## zinc-blende GaAs in F-43m, As on Ga's site next to Sn on Ga's site, charge 0, spin 1/2, about Cs symmetry, nucleus: As with 2 Ga at 2.45 Å and 1 Sn at 2.57 Å, 3.24 Å from the atom with the most spin
DD-PBE0 on HSE06 geometries results
remark: the isotropic part lacks core polarization
Fermi contact hyperfine constant of ⁷⁵As: 97.7 MHz
⁷⁵As anisotropic hyperfine constant b (A∥ = a + 2b): 3.84 MHz